Relaxed structures from a DFT study of CH2 adsorbed on Ir(111) precovered with 2.9 CH2CHCH2 per nm²

They can include metastable forms and reference structures, such as a clean host or a free molecule. Learned potentials proposed many of the starting structures, and made any amorphous part.

A slab (C10H17Ir96), relaxed in rev-vdW-DF2 with the first 64 atoms held:
123
Lattice="10.9144 0 0 -5.4572 9.4522 0 0 0 27.5" pbc="T T F"
Ir 1.364 0.788 6
Ir 4.093 0.788 6
Ir 6.822 0.788 6
Ir 9.55 0.788 6
Ir 0 3.151 6
Ir 2.729 3.151 6
Ir 5.457 3.151 6
Ir 8.186 3.151 6
Ir -1.364 5.514 6
Ir 1.364 5.514 6
Ir 4.093 5.514 6
Ir 6.822 5.514 6
Ir -2.729 7.877 6
Ir 0 7.877 6
Ir 2.729 7.877 6
Ir 5.457 7.877 6
Ir 0 0 8.228
Ir 2.729 0 8.228
Ir 5.457 0 8.228
Ir 8.186 0 8.228
Ir -1.364 2.363 8.228
Ir 1.364 2.363 8.228
Ir 4.093 2.363 8.228
Ir 6.822 2.363 8.228
Ir -2.729 4.726 8.228
Ir 0 4.726 8.228
Ir 2.729 4.726 8.228
Ir 5.457 4.726 8.228
Ir -4.093 7.089 8.228
Ir -1.364 7.089 8.228
Ir 1.364 7.089 8.228
Ir 4.093 7.089 8.228
Ir 0 1.575 10.456
Ir 2.729 1.575 10.456
Ir 5.457 1.575 10.456
Ir 8.186 1.575 10.456
Ir -1.364 3.938 10.456
Ir 1.364 3.938 10.456
Ir 4.093 3.938 10.456
Ir 6.822 3.938 10.456
Ir -2.729 6.301 10.456
Ir 0 6.301 10.456
Ir 2.729 6.301 10.456
Ir 5.457 6.301 10.456
Ir -4.093 8.665 10.456
Ir -1.364 8.665 10.456
Ir 1.364 8.665 10.456
Ir 4.093 8.665 10.456
Ir 1.364 0.788 12.684
Ir 4.093 0.788 12.684
Ir 6.822 0.788 12.684
Ir 9.55 0.788 12.684
Ir 0 3.151 12.684
Ir 2.729 3.151 12.684
Ir 5.457 3.151 12.684
Ir 8.186 3.151 12.684
Ir -1.364 5.514 12.684
Ir 1.364 5.514 12.684
Ir 4.093 5.514 12.684
Ir 6.822 5.514 12.684
Ir -2.729 7.877 12.684
Ir 0 7.877 12.684
Ir 2.729 7.877 12.684
Ir 5.457 7.877 12.684
Ir 1.367 2.345 14.933
Ir -1.339 2.351 14.935
Ir 4.087 2.356 14.903
Ir 6.828 2.352 14.903
Ir -2.716 4.725 14.889
Ir 0.011 4.719 14.89
Ir 2.735 4.732 14.884
Ir 5.458 4.731 14.883
Ir -4.08 7.084 14.938
Ir -1.358 7.075 14.926
Ir 1.363 7.072 14.925
Ir 4.101 7.092 14.922
Ir 5.449 9.446 14.92
Ir -2.736 9.451 14.893
Ir 0.004 9.45 14.888
Ir 2.742 9.45 14.905
Ir -1.36 3.918 17.047
Ir 4.1 3.918 17.036
Ir 6.819 3.963 17.03
Ir 1.339 8.645 17.026
Ir 1.393 3.965 17.05
Ir -4.095 8.643 17.052
Ir -1.357 8.691 17.054
Ir 4.053 8.672 17.148
Ir -0.012 1.589 17.247
Ir 2.77 1.578 17.159
Ir 5.472 1.568 17.203
Ir 8.153 1.582 17.172
Ir -2.736 6.319 17.174
Ir 0.036 6.297 17.208
Ir 2.765 6.28 17.189
Ir 5.47 6.251 17.151
C 6.827 1.627 18.772
C 4.911 6.087 19.198
C 3.562 6.722 19.174
C 3.657 8.211 19.194
C 1.114 1.005 19.272
C 2.478 1.53 19.271
C -1.266 5.657 19.277
C -2.557 6.302 19.306
H 6.829 0.743 19.431
C -0.061 1.806 19.393
H 6.815 2.554 19.373
H -1.272 4.557 19.365
C 0.001 6.316 19.36
H -4.452 9.371 19.416
H 4.902 5.038 19.531
H 2.737 8.7 19.541
H 3.219 0.852 19.709
H 2.566 2.549 19.672
H 0.094 2.846 19.701
H 0.831 5.712 19.735
H 7.552 5.681 19.712
H -2.557 7.326 19.7
H -0.006 7.347 19.732
H 9.943 1.349 19.787
H 2.806 6.271 19.84
H 5.654 6.662 19.778
H 4.516 8.579 19.783

A slab (C10H17Ir96), relaxed in rev-vdW-DF2 with the first 64 atoms held:
123
Lattice="10.9144 0 0 -5.4572 9.4522 0 0 0 27.5" pbc="T T F"
Ir 1.364 0.788 6
Ir 4.093 0.788 6
Ir 6.822 0.788 6
Ir 9.55 0.788 6
Ir 0 3.151 6
Ir 2.729 3.151 6
Ir 5.457 3.151 6
Ir 8.186 3.151 6
Ir -1.364 5.514 6
Ir 1.364 5.514 6
Ir 4.093 5.514 6
Ir 6.822 5.514 6
Ir -2.729 7.877 6
Ir 0 7.877 6
Ir 2.729 7.877 6
Ir 5.457 7.877 6
Ir 0 0 8.228
Ir 2.729 0 8.228
Ir 5.457 0 8.228
Ir 8.186 0 8.228
Ir -1.364 2.363 8.228
Ir 1.364 2.363 8.228
Ir 4.093 2.363 8.228
Ir 6.822 2.363 8.228
Ir -2.729 4.726 8.228
Ir 0 4.726 8.228
Ir 2.729 4.726 8.228
Ir 5.457 4.726 8.228
Ir -4.093 7.089 8.228
Ir -1.364 7.089 8.228
Ir 1.364 7.089 8.228
Ir 4.093 7.089 8.228
Ir 0 1.575 10.456
Ir 2.729 1.575 10.456
Ir 5.457 1.575 10.456
Ir 8.186 1.575 10.456
Ir -1.364 3.938 10.456
Ir 1.364 3.938 10.456
Ir 4.093 3.938 10.456
Ir 6.822 3.938 10.456
Ir -2.729 6.301 10.456
Ir 0 6.301 10.456
Ir 2.729 6.301 10.456
Ir 5.457 6.301 10.456
Ir -4.093 8.665 10.456
Ir -1.364 8.665 10.456
Ir 1.364 8.665 10.456
Ir 4.093 8.665 10.456
Ir 1.364 0.788 12.684
Ir 4.093 0.788 12.684
Ir 6.822 0.788 12.684
Ir 9.55 0.788 12.684
Ir 0 3.151 12.684
Ir 2.729 3.151 12.684
Ir 5.457 3.151 12.684
Ir 8.186 3.151 12.684
Ir -1.364 5.514 12.684
Ir 1.364 5.514 12.684
Ir 4.093 5.514 12.684
Ir 6.822 5.514 12.684
Ir -2.729 7.877 12.684
Ir 0 7.877 12.684
Ir 2.729 7.877 12.684
Ir 5.457 7.877 12.684
Ir 2.73 0.008 14.911
Ir 5.465 0.003 14.883
Ir -1.358 2.366 14.877
Ir 1.376 2.354 14.93
Ir 4.093 2.355 14.905
Ir 6.828 2.359 14.905
Ir -2.716 4.739 14.892
Ir 0.018 4.727 14.935
Ir 2.724 4.706 14.887
Ir 5.459 4.737 14.914
Ir -1.359 7.073 14.92
Ir 1.355 7.074 14.895
Ir 4.103 7.082 14.924
Ir 6.824 7.075 14.928
Ir 2.743 9.45 14.915
Ir 5.458 9.435 14.888
Ir -0.048 1.548 17.047
Ir -1.373 3.886 17.044
Ir 4.124 3.929 17.035
Ir 6.841 3.967 17.043
Ir 2.715 6.262 17.037
Ir 1.364 8.614 17.023
Ir -4.074 8.674 17.037
Ir -1.343 8.681 17.04
Ir 5.51 1.547 17.175
Ir 8.197 1.575 17.198
Ir 1.377 3.904 17.17
Ir -2.707 6.298 17.168
Ir 4.086 8.651 17.168
Ir 2.763 1.543 17.287
Ir 0.015 6.294 17.31
Ir 5.446 6.28 17.31
C 6.846 1.508 18.769
C 2.737 2.565 19.285
C 1.608 3.514 19.257
C -0.867 5.877 19.308
C -2.276 6.318 19.258
C 5.354 7.323 19.312
C 4.27 8.323 19.264
H 6.879 0.588 19.379
C 2.602 1.152 19.412
H 6.827 2.4 19.417
C 5.143 5.917 19.42
C 0.243 6.765 19.413
H 3.73 2.989 19.489
H 6.354 7.702 19.548
H 0.675 3.071 19.637
H -0.703 4.822 19.555
H 4.129 5.567 19.641
H -2.41 7.341 19.641
H 0.047 7.821 19.628
H 3.311 7.946 19.648
H 1.621 0.746 19.68
H 4.533 9.278 19.738
H 3.456 0.576 19.78
H 1.84 4.455 19.774
H 5.932 5.288 19.839
H -2.949 5.614 19.764
H 1.188 6.396 19.817

A slab (C10H17Ir96), relaxed in rev-vdW-DF2 with the first 64 atoms held:
123
Lattice="10.9144 0 0 -5.4572 9.4522 0 0 0 27.5" pbc="T T F"
Ir 1.364 0.788 6
Ir 4.093 0.788 6
Ir 6.822 0.788 6
Ir 9.55 0.788 6
Ir 0 3.151 6
Ir 2.729 3.151 6
Ir 5.457 3.151 6
Ir 8.186 3.151 6
Ir -1.364 5.514 6
Ir 1.364 5.514 6
Ir 4.093 5.514 6
Ir 6.822 5.514 6
Ir -2.729 7.877 6
Ir 0 7.877 6
Ir 2.729 7.877 6
Ir 5.457 7.877 6
Ir 0 0 8.228
Ir 2.729 0 8.228
Ir 5.457 0 8.228
Ir 8.186 0 8.228
Ir -1.364 2.363 8.228
Ir 1.364 2.363 8.228
Ir 4.093 2.363 8.228
Ir 6.822 2.363 8.228
Ir -2.729 4.726 8.228
Ir 0 4.726 8.228
Ir 2.729 4.726 8.228
Ir 5.457 4.726 8.228
Ir -4.093 7.089 8.228
Ir -1.364 7.089 8.228
Ir 1.364 7.089 8.228
Ir 4.093 7.089 8.228
Ir 0 1.575 10.456
Ir 2.729 1.575 10.456
Ir 5.457 1.575 10.456
Ir 8.186 1.575 10.456
Ir -1.364 3.938 10.456
Ir 1.364 3.938 10.456
Ir 4.093 3.938 10.456
Ir 6.822 3.938 10.456
Ir -2.729 6.301 10.456
Ir 0 6.301 10.456
Ir 2.729 6.301 10.456
Ir 5.457 6.301 10.456
Ir -4.093 8.665 10.456
Ir -1.364 8.665 10.456
Ir 1.364 8.665 10.456
Ir 4.093 8.665 10.456
Ir 1.364 0.788 12.684
Ir 4.093 0.788 12.684
Ir 6.822 0.788 12.684
Ir 9.55 0.788 12.684
Ir 0 3.151 12.684
Ir 2.729 3.151 12.684
Ir 5.457 3.151 12.684
Ir 8.186 3.151 12.684
Ir -1.364 5.514 12.684
Ir 1.364 5.514 12.684
Ir 4.093 5.514 12.684
Ir 6.822 5.514 12.684
Ir -2.729 7.877 12.684
Ir 0 7.877 12.684
Ir 2.729 7.877 12.684
Ir 5.457 7.877 12.684
Ir 2.749 0.011 14.932
Ir 5.461 0.002 14.908
Ir 6.828 2.349 14.906
Ir -1.351 2.359 14.875
Ir 1.384 2.362 14.943
Ir 4.092 2.37 14.9
Ir -2.711 4.733 14.89
Ir 0.031 4.721 14.932
Ir 2.727 4.726 14.921
Ir 5.45 4.727 14.9
Ir -4.086 7.086 14.907
Ir -1.359 7.088 14.927
Ir 1.367 7.078 14.897
Ir 4.096 7.076 14.928
Ir 2.74 9.441 14.899
Ir 5.466 9.43 14.89
Ir -1.376 3.882 17.038
Ir 6.826 3.967 17.038
Ir 1.379 8.638 17.013
Ir -4.073 8.669 17.043
Ir -0.048 1.53 17.057
Ir 4.143 3.958 17.057
Ir -2.719 6.255 17.145
Ir 2.754 1.547 17.163
Ir 5.508 1.581 17.172
Ir 8.2 1.566 17.198
Ir 1.334 3.927 17.199
Ir -0.015 6.308 17.172
Ir 2.706 6.31 17.151
Ir 5.507 6.301 17.166
Ir 4.11 8.647 17.193
Ir -1.331 8.673 17.153
C 6.846 1.573 18.765
C -2.101 5.998 19.174
C -0.802 6.728 19.168
C 2.9 6.877 19.199
C 5.371 6.948 19.193
C 4.113 7.748 19.177
C -0.995 8.208 19.203
C 2.697 1.698 19.299
C 2.511 3.13 19.281
C 1.248 3.797 19.347
H 6.86 0.668 19.396
H 6.851 2.481 19.392
H 3.418 3.747 19.393
H -2.007 4.936 19.454
H 6.251 7.541 19.487
H 1.997 7.396 19.553
H -0.13 8.76 19.593
H 1.845 1.123 19.681
H 3.662 1.369 19.696
H 0.394 3.189 19.663
H -1.908 8.514 19.741
H 1.252 4.806 19.76
H 3.05 5.951 19.781
H 5.323 6.024 19.796
H -0.014 6.332 19.832
H -2.889 6.47 19.786
H 4.09 8.642 19.825

A slab (C10H17Ir96), relaxed in rev-vdW-DF2 with the first 64 atoms held:
123
Lattice="10.9144 0 0 -5.4572 9.4522 0 0 0 27.5" pbc="T T F"
Ir 1.364 0.788 6
Ir 4.093 0.788 6
Ir 6.822 0.788 6
Ir 9.55 0.788 6
Ir 0 3.151 6
Ir 2.729 3.151 6
Ir 5.457 3.151 6
Ir 8.186 3.151 6
Ir -1.364 5.514 6
Ir 1.364 5.514 6
Ir 4.093 5.514 6
Ir 6.822 5.514 6
Ir -2.729 7.877 6
Ir 0 7.877 6
Ir 2.729 7.877 6
Ir 5.457 7.877 6
Ir 0 0 8.228
Ir 2.729 0 8.228
Ir 5.457 0 8.228
Ir 8.186 0 8.228
Ir -1.364 2.363 8.228
Ir 1.364 2.363 8.228
Ir 4.093 2.363 8.228
Ir 6.822 2.363 8.228
Ir -2.729 4.726 8.228
Ir 0 4.726 8.228
Ir 2.729 4.726 8.228
Ir 5.457 4.726 8.228
Ir -4.093 7.089 8.228
Ir -1.364 7.089 8.228
Ir 1.364 7.089 8.228
Ir 4.093 7.089 8.228
Ir 0 1.575 10.456
Ir 2.729 1.575 10.456
Ir 5.457 1.575 10.456
Ir 8.186 1.575 10.456
Ir -1.364 3.938 10.456
Ir 1.364 3.938 10.456
Ir 4.093 3.938 10.456
Ir 6.822 3.938 10.456
Ir -2.729 6.301 10.456
Ir 0 6.301 10.456
Ir 2.729 6.301 10.456
Ir 5.457 6.301 10.456
Ir -4.093 8.665 10.456
Ir -1.364 8.665 10.456
Ir 1.364 8.665 10.456
Ir 4.093 8.665 10.456
Ir 1.364 0.788 12.684
Ir 4.093 0.788 12.684
Ir 6.822 0.788 12.684
Ir 9.55 0.788 12.684
Ir 0 3.151 12.684
Ir 2.729 3.151 12.684
Ir 5.457 3.151 12.684
Ir 8.186 3.151 12.684
Ir -1.364 5.514 12.684
Ir 1.364 5.514 12.684
Ir 4.093 5.514 12.684
Ir 6.822 5.514 12.684
Ir -2.729 7.877 12.684
Ir 0 7.877 12.684
Ir 2.729 7.877 12.684
Ir 5.457 7.877 12.684
Ir 0.01 0.015 14.905
Ir 8.196 0.005 14.884
Ir -1.347 2.364 14.924
Ir 1.363 2.35 14.916
Ir 4.1 2.372 14.899
Ir 6.824 2.354 14.89
Ir -2.704 4.714 14.896
Ir -0.002 4.732 14.944
Ir 2.736 4.711 14.893
Ir 5.46 4.724 14.913
Ir -1.35 7.087 14.911
Ir 1.361 7.073 14.9
Ir 4.114 7.079 14.897
Ir 6.816 7.069 14.922
Ir -2.714 9.445 14.901
Ir -0.003 9.45 14.907
Ir 1.417 3.92 17.047
Ir 6.858 3.946 17.032
Ir -2.728 6.273 17.043
Ir 2.736 6.298 17.034
Ir 1.405 8.62 17.014
Ir -4.073 8.654 17.049
Ir 4.103 8.657 17.048
Ir 8.154 1.535 17.149
Ir 2.778 1.557 17.061
Ir 5.48 1.554 17.161
Ir -1.378 3.91 17.182
Ir 4.114 3.917 17.166
Ir -1.36 8.663 17.161
Ir 0.025 1.54 17.266
Ir 0.027 6.287 17.314
Ir 5.479 6.306 17.29
C 6.82 1.511 18.74
C -0.002 2.56 19.277
C -1.165 3.469 19.264
C 4.285 4.283 19.26
C 4.554 5.734 19.288
C -0.824 6.905 19.309
C -1.209 8.328 19.258
H 6.829 0.605 19.371
C -0.076 1.144 19.401
H 6.823 2.416 19.375
C 5.849 6.317 19.42
C 0.524 6.448 19.41
H 0.976 3.025 19.464
H 3.692 6.385 19.484
H 8.836 2.987 19.631
H -1.627 6.202 19.559
H 1.302 7.194 19.608
H 0.81 0.606 19.748
H 9.882 0.69 19.677
H 5.104 3.679 19.671
H 3.33 4.016 19.733
H 6.684 5.663 19.692
H -2.193 8.52 19.707
H -0.454 9.008 19.672
H -0.978 4.396 19.815
H 0.731 5.469 19.85
H 5.927 7.338 19.803

A slab (C10H17Ir96), relaxed in rev-vdW-DF2 with the first 64 atoms held:
123
Lattice="10.9144 0 0 -5.4572 9.4522 0 0 0 27.5" pbc="T T F"
Ir 1.364 0.788 6
Ir 4.093 0.788 6
Ir 6.822 0.788 6
Ir 9.55 0.788 6
Ir 0 3.151 6
Ir 2.729 3.151 6
Ir 5.457 3.151 6
Ir 8.186 3.151 6
Ir -1.364 5.514 6
Ir 1.364 5.514 6
Ir 4.093 5.514 6
Ir 6.822 5.514 6
Ir -2.729 7.877 6
Ir 0 7.877 6
Ir 2.729 7.877 6
Ir 5.457 7.877 6
Ir 0 0 8.228
Ir 2.729 0 8.228
Ir 5.457 0 8.228
Ir 8.186 0 8.228
Ir -1.364 2.363 8.228
Ir 1.364 2.363 8.228
Ir 4.093 2.363 8.228
Ir 6.822 2.363 8.228
Ir -2.729 4.726 8.228
Ir 0 4.726 8.228
Ir 2.729 4.726 8.228
Ir 5.457 4.726 8.228
Ir -4.093 7.089 8.228
Ir -1.364 7.089 8.228
Ir 1.364 7.089 8.228
Ir 4.093 7.089 8.228
Ir 0 1.575 10.456
Ir 2.729 1.575 10.456
Ir 5.457 1.575 10.456
Ir 8.186 1.575 10.456
Ir -1.364 3.938 10.456
Ir 1.364 3.938 10.456
Ir 4.093 3.938 10.456
Ir 6.822 3.938 10.456
Ir -2.729 6.301 10.456
Ir 0 6.301 10.456
Ir 2.729 6.301 10.456
Ir 5.457 6.301 10.456
Ir -4.093 8.665 10.456
Ir -1.364 8.665 10.456
Ir 1.364 8.665 10.456
Ir 4.093 8.665 10.456
Ir 1.364 0.788 12.684
Ir 4.093 0.788 12.684
Ir 6.822 0.788 12.684
Ir 9.55 0.788 12.684
Ir 0 3.151 12.684
Ir 2.729 3.151 12.684
Ir 5.457 3.151 12.684
Ir 8.186 3.151 12.684
Ir -1.364 5.514 12.684
Ir 1.364 5.514 12.684
Ir 4.093 5.514 12.684
Ir 6.822 5.514 12.684
Ir -2.729 7.877 12.684
Ir 0 7.877 12.684
Ir 2.729 7.877 12.684
Ir 5.457 7.877 12.684
Ir 2.74 0.004 14.91
Ir 5.457 0.001 14.913
Ir 1.37 2.35 14.938
Ir -1.353 2.356 14.892
Ir 4.088 2.372 14.895
Ir 6.827 2.354 14.917
Ir -2.711 4.739 14.889
Ir 0.015 4.716 14.902
Ir 2.724 4.718 14.916
Ir 5.458 4.738 14.892
Ir -4.086 7.101 14.905
Ir -1.352 7.091 14.93
Ir 1.37 7.074 14.908
Ir 4.097 7.081 14.934
Ir 2.733 9.443 14.906
Ir 5.453 9.447 14.912
Ir -1.395 3.917 17.028
Ir 4.14 3.959 17.044
Ir 1.345 8.621 17.027
Ir -4.09 8.701 17.035
Ir 6.832 3.992 17.05
Ir -0.054 1.572 17.152
Ir 2.796 1.594 17.151
Ir 5.491 1.585 17.174
Ir 8.172 1.56 17.184
Ir 1.366 3.903 17.169
Ir 0.011 6.243 17.159
Ir -2.703 6.307 17.178
Ir 2.707 6.291 17.157
Ir 5.512 6.31 17.17
Ir 4.091 8.638 17.187
Ir -1.378 8.684 17.153
C 6.827 1.484 18.76
C 0.166 2.135 19.202
C 2.646 2.228 19.186
C 1.378 3.01 19.166
C -0.595 6.068 19.194
C -1.923 6.745 19.17
C 2.879 6.884 19.2
C 5.354 6.913 19.206
C 4.107 7.73 19.181
C -1.802 8.231 19.193
H 6.815 0.555 19.357
H 6.836 2.37 19.417
H 3.522 2.819 19.493
H -0.653 5.019 19.514
H 1.985 7.434 19.526
H 6.238 7.477 19.534
H -2.721 8.735 19.525
H -0.741 2.64 19.561
H 0.314 1.193 19.757
H 2.598 1.301 19.781
H 1.35 3.913 19.801
H 2.981 5.951 19.781
H 5.269 5.975 19.783
H -2.708 6.302 19.809
H 0.167 6.599 19.79
H -0.942 8.61 19.773
H 4.094 8.63 19.822

A slab (C9H15Ir96), relaxed in rev-vdW-DF2 with the first 64 atoms held:
120
Lattice="10.9144 0 0 -5.4572 9.4522 0 0 0 27.5" pbc="T T F"
Ir 1.364 0.788 6
Ir 4.093 0.788 6
Ir 6.822 0.788 6
Ir 9.55 0.788 6
Ir 0 3.151 6
Ir 2.729 3.151 6
Ir 5.457 3.151 6
Ir 8.186 3.151 6
Ir -1.364 5.514 6
Ir 1.364 5.514 6
Ir 4.093 5.514 6
Ir 6.822 5.514 6
Ir -2.729 7.877 6
Ir 0 7.877 6
Ir 2.729 7.877 6
Ir 5.457 7.877 6
Ir 0 0 8.228
Ir 2.729 0 8.228
Ir 5.457 0 8.228
Ir 8.186 0 8.228
Ir -1.364 2.363 8.228
Ir 1.364 2.363 8.228
Ir 4.093 2.363 8.228
Ir 6.822 2.363 8.228
Ir -2.729 4.726 8.228
Ir 0 4.726 8.228
Ir 2.729 4.726 8.228
Ir 5.457 4.726 8.228
Ir -4.093 7.089 8.228
Ir -1.364 7.089 8.228
Ir 1.364 7.089 8.228
Ir 4.093 7.089 8.228
Ir 0 1.575 10.456
Ir 2.729 1.575 10.456
Ir 5.457 1.575 10.456
Ir 8.186 1.575 10.456
Ir -1.364 3.938 10.456
Ir 1.364 3.938 10.456
Ir 4.093 3.938 10.456
Ir 6.822 3.938 10.456
Ir -2.729 6.301 10.456
Ir 0 6.301 10.456
Ir 2.729 6.301 10.456
Ir 5.457 6.301 10.456
Ir -4.093 8.665 10.456
Ir -1.364 8.665 10.456
Ir 1.364 8.665 10.456
Ir 4.093 8.665 10.456
Ir 1.364 0.788 12.684
Ir 4.093 0.788 12.684
Ir 6.822 0.788 12.684
Ir 9.55 0.788 12.684
Ir 0 3.151 12.684
Ir 2.729 3.151 12.684
Ir 5.457 3.151 12.684
Ir 8.186 3.151 12.684
Ir -1.364 5.514 12.684
Ir 1.364 5.514 12.684
Ir 4.093 5.514 12.684
Ir 6.822 5.514 12.684
Ir -2.729 7.877 12.684
Ir 0 7.877 12.684
Ir 2.729 7.877 12.684
Ir 5.457 7.877 12.684
Ir 2.724 0.009 14.913
Ir -1.353 2.368 14.884
Ir 1.378 2.36 14.921
Ir 4.088 2.354 14.902
Ir 6.827 2.37 14.894
Ir -2.717 4.747 14.898
Ir 0.017 4.733 14.934
Ir 2.727 4.716 14.891
Ir 5.462 4.745 14.921
Ir -1.36 7.075 14.922
Ir 1.355 7.071 14.907
Ir 4.104 7.084 14.923
Ir 6.826 7.074 14.931
Ir 0.001 9.444 14.875
Ir 2.743 9.434 14.903
Ir 5.462 9.433 14.893
Ir -0.029 1.555 17.048
Ir -1.365 3.889 17.05
Ir 4.125 3.931 17.038
Ir 2.717 6.276 17.042
Ir -4.071 8.674 17.04
Ir -1.334 8.689 17.042
Ir 1.367 8.676 17.049
Ir 5.5 1.561 17.064
Ir 8.195 1.574 17.072
Ir 6.847 3.909 17.063
Ir 1.382 3.91 17.171
Ir -2.706 6.297 17.163
Ir 4.081 8.665 17.174
Ir 2.756 1.547 17.3
Ir 0.025 6.315 17.301
Ir 5.449 6.277 17.302
C 2.746 2.564 19.291
C 1.625 3.525 19.258
C -0.867 5.874 19.304
C -2.274 6.315 19.254
C 5.364 7.327 19.306
C 4.28 8.327 19.266
C 2.591 1.152 19.42
C 5.154 5.921 19.415
C 0.245 6.758 19.413
H 3.742 2.978 19.5
H -0.704 4.817 19.542
H 6.367 7.706 19.536
H 0.691 3.092 19.645
H 4.141 5.573 19.641
H -2.408 7.337 19.638
H 0.059 7.813 19.633
H 1.605 0.761 19.689
H 3.323 7.95 19.654
H 4.547 9.28 19.742
H 3.435 0.564 19.79
H 1.868 4.466 19.769
H 5.945 5.288 19.824
H -2.947 5.608 19.756
H 1.19 6.381 19.811
